Crystal; Symmetry; Functional; Atomic volume [Å³ per atom]
orthorhombic Ti5Pd6Sn; Immm, #71; DFT (r2SCAN); 16
rhombohedral K3PbPu3Se8; R-3m, #166; r2SCAN+rVV10; 31